crystal, symmetry, system, method, result
ordered Ge1.5Si1.5N4, Cc, +1% biaxial strain parallel to (010), PET-OMAD-S+D3(BJ) (machine-learned potential), "energy relative to the unstrained cell 2.719 meV/atom; mean in-plane stress, positive in tension 3.780 GPa"
Ta3V3GaGe (tantalum vanadium gallium germanide), R3, +0.75% biaxial strain parallel to (10-10), PET-MAD-S 1.6 (machine-learned potential), "energy relative to the unstrained cell 1.337 meV/atom; mean in-plane stress, positive in tension 1.874 GPa"
AlBN2, Cm, "+1.6% (100) biaxial strain, out-of-plane dimension fixed", PET-MAD-S 1.6 (machine-learned potential), "energy relative to the unstrained cell 11.02 meV/atom; mean in-plane stress, positive in tension 11.94 GPa"
intermetallic Pt2CoNi2Al5, C2/m, -0.8% [010] uniaxial strain, PET-OMat-S (machine-learned potential), "energy relative to the unstrained cell 0.314 meV/atom; uniaxial stress, positive in tension -0.985 GPa"
ordered Zr0.5Ti0.5O2, Cmmm, -2% biaxial strain parallel to (001), rigid-ion Morse (force field), "energy relative to the unstrained cell 13.98 meV/atom; mean in-plane stress, positive in tension -9.886 GPa"
1T-SnSSe, -, -1% biaxial strain parallel to (0001), PBE+D3(BJ), "energy relative to the unstrained cell 2.049 meV/atom; mean in-plane stress, positive in tension -1.357 GPa"
delafossite CuRhO2, -, -1.6% [1-100] uniaxial strain, DFT (r2SCAN), "energy relative to the unstrained cell 1.604 meV/atom; uniaxial stress, positive in tension -2.553 GPa"
ordered Mg0.2Zn0.8O, P3m1, "+1% (0001) biaxial strain, out-of-plane dimension fixed", MACE-MPA-0 (machine-learned potential), "energy relative to the unstrained cell 2.251 meV/atom; mean in-plane stress, positive in tension 2.841 GPa"